Calculated properties

At the r2SCAN on HSE06 geometries level, substitutional Ga on the Mg site next to the Mg vacancy in magnesium oxide (MgO) (charge +2, spin 3/2, about C2v symmetry, nucleus: O with 6 Mg at 2.08 to 2.14 Å, 2.95 Å from the atom with the most spin, mean of 4 alike) shows a ¹⁷O C_Q of -0.56 MHz and a net spin within the atom's Voronoi cell of 0.031 electrons.
At the transition-state theory on HSE06-D3(BJ)//r2SCAN+rVV10 level, the reaction SiH3CH3(g) → SiH2CH3* + H* (dissociative adsorption) at the two atoms of one dimer (bare Ge and bare Ge) on clean Si(001)-2×1 capped by two atomic layers of Ge (2.36 nm² cell) (remark: r2SCAN+rVV10 missed its lab check on barriers; a lower path may exist) shows a log₁₀ of the rate of crossing the barrier from the gas, per free site, in s⁻¹, at p = 1 Torr and T = 400 °C of 0.8, a log₁₀ of the rate of crossing the barrier from the gas, per free site, in s⁻¹, at p = 1 Torr and T = 600 °C of 1.2, a log₁₀ of the rate of crossing the barrier from the gas, per free site, in s⁻¹, at p = 1 Torr and T = 800 °C of 1.5, a log₁₀ of the rate of crossing the barrier from the gas, per free site, in s⁻¹, at p = 1 Torr and T = 1000 °C of 1.7, a log10 of the rate constant in s⁻¹ from the adsorbed state at 400 °C of 7.2 and a log10 of the rate constant in s⁻¹ from the adsorbed state at 600 °C of 8.3.
According to RPBE on r2SCAN geometries, substitutional Mg on the Al site in Ta₂AlC (P6₃/mmc) (remark: not checked against measurements) has a dissolution energy of Mg with elemental bulk Mg and Al as reference states of 0.88 eV.
According to PBEsol ΔSCF on r2SCAN geometries, Ca on Al's site next to interstitial Cu in α-Al2O3 (R-3c) (charge 0, atom: Cu with 6 O at 2.01 to 2.13 Å and 2 Al at 2.17 to 2.29 Å, part of the defect) (remark: such values missed their lab check, which had only other elements) has a Cu 2p BE shift referenced to the copper-on-aluminum defect with charge -2 of 2.37 eV.
At the rev-vdW-DF2 level, CH2CHCH2 adsorbed on Si-terminated NiSi2(111) precovered with 5.2 CH3 per nm² (1.15 nm² cell) shows a net charge of the adsorbed species by Bader analysis of -0.60 e, a change in work function due to adsorption of -0.07 eV and a largest harmonic frequency of the adsorbed species of 3128 cm-1.
At the DD-r2SCAN level, a substitutional Zn impurity next to an interstitial Cr atom in silicon (Si) (net spin 3 μB at charge +1 and 4 μB at charge 0) (remark: such values missed their lab check) shows a vertical luminescence energy for conduction-band electron capture, initial defect charge +1 of 0.64 eV, an optical ionization energy (vertical) for electron detrapping from charge 0 of 0.82 eV, a vertical emission energy for radiative hole capture at charge state 0 of 0.33 eV and a vertical hole photoionization energy of the defect in charge state +1 of 0.51 eV.
According to TASK on r2SCAN geometries, Zn₂SnO₄ (P₄₁₂₂) with 12.5% of the Zn sites occupied by Sb (3.1×10²¹ cm⁻³) (periodic array of neutral dopants, site beside 4 O, at the undoped r2SCAN lattice, site symmetry 2, no spin-orbit coupling) (remark: not checked against measurements; the mass is rough, as the band is strongly mixed) has a relative band velocity at E_F (doped/undoped, with the dopant-array band-folding correction) of 0.76.
At the r2SCAN level, a Ga atom (bonded to 4 O; 3.63 Å from the defect) at an O vacancy holding two H (charge 0; as two H on metals; the missing O was bonded to 1 In, 1 Ga and 2 Zn; nearest metals Zn at 1.9 Å, Zn at 2.0 Å, In at 2.2 Å, Ga at 2.3 Å and Ga at 3.6 Å) in amorphous In-Ga-Zn-O (In:Ga:Zn = 1:4:1) (remark: not checked against measurements; a learned potential made the glass; includes a lasting rearrangement of the glass; with the core hole its sign may differ) shows a Ga 1s binding energy shift in the initial-state approximation, relative to the Ga mean in the pristine film of 0.24 eV and an initial-state Ga 1s core-level binding energy shift relative to the same atom in the defect-free structure of 0.28 eV.
At the PBEsol on r2SCAN+rVV10 geometries level, a short-circuited NiSi₂(001)/ZrO₂(001)/NiSi₂(001) capacitor with a ferroelectric Pca2_1 film and Ni-terminated electrodes (8 cation planes thick, fluorite-type NiSi2 strained to fit the film, abrupt single-domain model, polarization counted from cubic fluorite) (remark: the same calculation in HSE06 missed its lab check; the electrode is strained by up to 5.8%) shows a Φ_n (P pointing toward the interface) of 2.48 eV and a depth of the valence-band maximum below the electrode Fermi level (P toward the interface) of 1.34 eV.
According to r2SCAN, an O atom (bonded to 1 In, 1 Ga and 2 Zn; to 1 In, 1 Ga and 1 Zn without the defect; 3.83 Å from the defect) at an O vacancy (charge +2; the missing O was bonded to 2 Ga and 1 Zn; nearest metals Ga at 1.4 Å, Zn at 2.2 Å, Ga at 2.5 Å, Zn at 2.7 Å and Zn at 2.8 Å) in amorphous In-Ga-Zn-O (In:Ga:Zn = 2:1:3) (remark: not checked against measurements; a learned potential made the glass; includes a lasting rearrangement of the glass; without the cell's charged background, about 0.2 eV higher per unit of positive charge; with the core hole its sign may differ) has an O 1s binding energy shift in the initial-state approximation, relative to the O mean in the pristine film of -0.02 eV and an initial-state O 1s core-level binding energy shift relative to the same atom in the defect-free structure of 0.03 eV.
According to r2SCAN, AlSb (F-43m) with Si replacing 1.56% of the Sb atoms (2.7×10²⁰ cm⁻³) (periodic array of neutral dopants, at the undoped r2SCAN+rVV10 lattice, no spin-orbit coupling) (remark: the same calculation in HSE06 missed its lab check) has a theoretical host band gap change from the same number of free holes alone (jellium countercharge, no dopant atoms) of 0.009 eV, a m*_opt (undoped host + jellium, same hole concentration) of 0.401 m_e and an unscreened plasma energy of the undoped host at the same hole concentration with a jellium background of 0.959 eV.
At the r2SCAN+rVV10 level, the band of the O-H stretch of OH bonded to Ga (one mode per cell) at the reacting site after the step O-H* + O-AlMe2* → (O)2AlMe* + CH4 (earlier: AlMe3 monomer binds at O-H and loses Me as CH4) on a-InGaZnO₄ (6.9 OH/nm²) (1.2 nm² cell) (remark: such values missed their lab check in r2SCAN+rVV10; one small patch, and a learned potential made the glass; noisy force constants; the product may have lower forms) shows a harm. freq. of 3811 cm-1, a band position with Morse anharmonic correction of 3626 cm-1 and a harmonic band position after H → D exchange of 2775 cm-1.
At the HSE06 on r2SCAN geometries level, a Ga atom (neighbours O at 1.85, 1.85, 1.87 and 1.90 Å; nearest metal In at 2.97 Å; 3.08 Å from the defect) at an O vacancy holding one H (charge 0; as H on metal; the missing O was bonded to 3 Ga; nearest metals Ga at 1.6 Å, Ga at 2.2 Å, Ga at 2.6 Å, Ga at 2.8 Å and Ga at 3.1 Å) in amorphous oxide of In and Ga in the atomic ratio 1:2 (remark: not checked against measurements; a learned potential made the glass; this method's Ga and In couplings were 30 to 70% too small in two measured radicals; the isotropic part lacks core polarization; this form is never the stable one in HSE06) shows an A_iso(⁶⁹Ga) of 16.7 MHz, a gallium-69 principal hyperfine value of least magnitude of 15.5 MHz, a ⁶⁹Ga hyperfine tensor eigenvalue of second-largest magnitude of 15.8 MHz and a ⁶⁹Ga hyperfine coupling A_zz (largest-magnitude principal value) of 18.7 MHz.
According to binary-encounter-Bethe (BEB) theory on G0W0 levels//ωB97X-D3(BJ), gaseous SnOBr2 (name: dibromooxotin) (remark: not checked against measurements) has a 12 eV total electron ionisation (EI) cross-section of 0.400 Å², a 15 eV total electron ionisation (EI) cross-section of 2.51 Å², a 20 eV total electron ionisation (EI) cross-section of 5.91 Å², a 30 eV total electron ionisation (EI) cross-section of 10.1 Å², a 50 eV total electron ionisation (EI) cross-section of 13.1 Å² and a 70 eV total electron ionisation (EI) cross-section of 13.4 Å².
According to PBEsol, the band of the bend of OH bonded to three Ti (the lower in wavenumber of 2 such; 5 modes per cell) on TiN(111) with a full layer of O on the sites of the next N layer and H on one O in three (0.9 nm² cell) (remark: not checked against measurements; an idealized termination) has an out-of-plane IR intensity per cell of 0.2 km/mol.
According to HSE06 ΔSCF on r2SCAN geometries, an O atom (neighbours Ga at 1.96 Å (which has 5 O), In at 2.03 Å (4 O), In at 2.16 Å (5 O); 2.79 Å from the defect) at an O vacancy holding one H (charge +1; as H on metal; the missing O was bonded to 1 In and 2 Ga; nearest metals Ga at 1.9 Å, Ga at 1.9 Å, In at 2.4 Å, In at 3.4 Å and Ga at 3.5 Å) in amorphous oxide of In and Ga in the atomic ratio 1:1 (remark: not checked against measurements; a learned potential made the glass; without the cell's charged background, about 0.2 eV higher per unit of positive charge) has an O 1s core-level shift (CLS) from the mean O binding energy in the pristine film of 0.15 eV.
According to PBE0-D3(BJ)//ωB97X-D3(BJ), the gas-phase protolysis Ta((CH3)3CN)(N(CH3)2)3 + H2O2 → Ta((CH3)3CN)(N(CH3)2)2(OOH) + HN(CH3)2 (remark: the same calculation in ωB97M-V missed its lab check on transition metals' reaction enthalpies) has a molar reaction enthalpy Δ_rH at T = 298 K of -59.4 kJ/mol.
At the transition-state theory with Eckart tunneling on PW6B95-D3(BJ)//ωB97X-D3(BJ) level, the gas-phase abstraction Sn(CH3)4 + CF3 → Sn(CH2)(CH3)3 + CHF3 shows a log10(k_∞/cm³ molecule⁻¹ s⁻¹) at 100 °C of -17.1, a log10(k_∞/cm³ molecule⁻¹ s⁻¹) at 200 °C of -16.4, a log10(k_∞/cm³ molecule⁻¹ s⁻¹) at 300 °C of -15.9 and a log10(k_∞/cm³ molecule⁻¹ s⁻¹) at 400 °C of -15.5.
At the PBEsol on HSE06 geometries level, an O vacancy (charge 0; 1.7 Å into the amorphous SiO2 from the interface at the C face (000-1) of 4H-SiC; nearest its centre are Si at 1.4 Å, Si at 1.4 Å and O at 2.3 Å) in a stack of model 3 of the polar SiO₂/4H-SiC interfaces (remark: atoms' shifts narrowly missed their lab check; one small model of the interface) shows a defect-induced initial-state Si 2p binding-energy shift for one atom 1.4 Å from the defect center (lower-valued of 2 site types at that distance) of -0.19 eV, a defect-induced Si 2p core-level binding energy shift (initial-state approximation, single atom at 1.4 Å from the defect centre, higher-valued of 2 groups there) of -0.05 eV, an O 1s ΔBE due to the defect (initial state, single atom, r = 2.3 Å from the defect centre) of 0.04 eV, an O 1s ΔBE due to the defect (initial state, single atom, r = 2.5 Å from the defect centre) of 0.01 eV, an O 1s ΔBE due to the defect (initial state, single atom, r = 2.6 Å from the defect centre) of -0.12 eV and a defect-induced initial-state O 1s binding-energy shift for one atom 2.7 Å from the defect center (lower-valued of 2 site types at that distance) of -0.08 eV.
According to r2SCAN+rVV10, a bilayer of MoSiGeN4 (N-Si-N-Mo-N-Ge-N from the bottom) on MoSiGeN4 (N-Ge-N-Mo-N-Si-N from the bottom) midway between AbBcBbA BcCaCcB and AbBcBbA CaAbAaC stacking (sites lettered from the bottom, anions in capitals) (remark: not checked against measurements) has a relative stacking energy (reference: AbBcBbA BcCaCcB) of 14.34 meV per unit cell and an interlayer gap Δz between the interfacial atomic planes of 3.060 Å.
At the HSE06 level, substitutional Te on the O site in monoclinic zirconia (P2₁/c) (charge -1, spin 1/2, on the O site with 3 Zr at a mean 2.09 Å, about C1 symmetry, nucleus: Te with 4 Zr at 2.60 to 2.93 Å and 5 O at 2.71 to 2.99 Å, part of the defect, 2.6 Å from the atom with the most spin) shows a net spin within the atom's Voronoi cell of 0.009 electrons, a site-projected net spin of s character (PAW sphere) of -0.001 electrons, a p contribution to the site's PAW-sphere spin magnetisation of -0.007 electrons and a N_d↑ − N_d↓ in the atom's PAW sphere of 0.007 electrons.
According to binary-encounter-Bethe (BEB) theory on G0W0 levels//ωB97X-D3(BJ), gaseous ZnCpEt (name: (cyclopentadienyl)(ethyl)zinc) (remark: not checked against measurements) has a 70 eV total electron ionisation (EI) cross-section of 20.9 Å², a 100 eV total electron ionisation (EI) cross-section of 20.5 Å², a 200 eV total electron ionisation (EI) cross-section of 16.7 Å², a 500 eV total electron ionisation (EI) cross-section of 10.2 Å² and a 1000 eV total electron ionisation (EI) cross-section of 6.33 Å².
At the RPBE on r2SCAN geometries level, Si migration by the vacancy mechanism in MoC (P-6m2) (on Mo's site, paired with a vacancy of Mo) (remark: the same calculation in r2SCAN missed its lab check) shows an activation energy of diffusion at a fixed vacancy concentration of 1.96 eV.
According to r2SCAN, Mg on Ga's site next to Si on Ga's site in wurtzite GaN (P63mc) (charge 0, C1 symmetry, local vibrational mode: the 4th highest of 9, mainly a stretch of N-Si) (remark: may lie within the host's longitudinal optical band) has a harm. freq. of 757 cm-1 and a wavenumber ν̃ in the harmonic approximation (Si-30 replacing Si-28 on the defect's Si site) of 753 cm-1.
At the HSE06 on r2SCAN geometries level, SiGe (F-43m) with Zn replacing 3.12% of the Ge atoms (7.3×10²⁰ cm⁻³) (ordered alloy, periodic array of neutral dopants, at the undoped r2SCAN lattice, no spin-orbit coupling) (remark: not checked against measurements) shows a doping-induced shift of the lowest VBM-derived level of -0.679 eV, a weight of the lowest split VBM level in the spectral function of 14 %, an E_v(doped) − E_v(undoped) for the second-lowest sublevel of the split edge of 0.300 eV and a spectral weight in the next-to-lowest level arising from valence band edge splitting of 85 %.
At the HSE06-D3(BJ)//r2SCAN+rVV10 level, the reaction H(g) + CH3* → CH4(g) (abstraction by a radical) at a surface C atom on otherwise H-covered 2×1 surface of diamond(001) (a neighbouring C bears H, 1.01 nm² cell) (remark: r2SCAN+rVV10 missed its lab check on barriers) shows a surface reaction barrier from the adsorbed reactant, E_act of 1.32 eV, a transition-state energy relative to the separated reactants of 1.32 eV, an E_b,rev referenced to the adsorbed products of 2.17 eV and an overall reaction barrier, maximum energy rise from any state to a subsequent state, including product desorption of 1.32 eV.
At the PBEsol level, perovskite KTaO3 with 1 Nb for Ta in 8 formula units (stress-free, space group R3m, pseudocubic axes a ≤ b ≤ c) (remark: not checked against measurements) shows an a of 3.988 Å, a unit cell parameter b of 3.988 Å, a c of 3.988 Å, a formula unit volume V_fu of 63.42 Å³ and an average bond angle at the anions bridging octahedra of 178.2 degrees.
According to HSE06, substitutional Si on the Hf site next to substitutional Ti on the Hf site in monoclinic hafnium oxide (P2₁/c) (charge -1, spin 1/2, about C1 symmetry) has a total spin population on the Hf atoms of 0.01 electrons, a total spin population on the O atoms of 0.08 electrons, a total spin population on the Si atoms of 0.00 electrons and a total spin population on the Ti atoms of 0.91 electrons.
According to r2SCAN, tungsten carbide (WC) (P6̄m2) (WC-type structure, under a constant hydrostatic pressure of 4 GPa, in tension along [2-1-10], other stresses relaxed, stress and strain counted from the hydrostatic state) has a Cauchy stress at 30% tensile strain of 65.1 GPa.
According to optB86b-vdW, a bilayer of α-In2Se3-type In2Te3 (fourfold side down) midway between AbBcA BcCaB and AbBcA CaAbC stacking (sites lettered from the bottom, anions in capitals) (remark: not checked against measurements; rough, as the gap is nearly or fully closed; a layer's own planes slip at some shifts, so it may keep its form only by symmetry) has a potential step (top vacuum minus bottom vacuum) of -1401.8 mV.
At the binary-encounter-Bethe (BEB) theory on G0W0 levels//ωB97X-D3(BJ) level, gaseous MoO(acac)2 (name: bis(acetylacetonato)oxomolybdenum) (remark: not checked against measurements) shows a 50 eV total electron ionisation (EI) cross-section of 36.8 Å², a 70 eV total electron ionisation (EI) cross-section of 39.5 Å², a 100 eV total electron ionisation (EI) cross-section of 39.0 Å², a 200 eV total electron ionisation (EI) cross-section of 31.7 Å², a 500 eV total electron ionisation (EI) cross-section of 19.0 Å² and a 1000 eV total electron ionisation (EI) cross-section of 11.6 Å².
According to PBEsol, Hf₀.₅Zr₀.₅O₂ (polar orthorhombic, Pca2_1) co-doped with Gd on 6.25% and Ti on 3.12% of cation sites, with charge-compensating vacancies on 1.56% of the O sublattice (stress-free, one quasi-random Zr15Hf14Gd2TiO63 cell) (remark: not checked against measurements) has an average high-frequency dielectric constant ε_∞ of 5.32.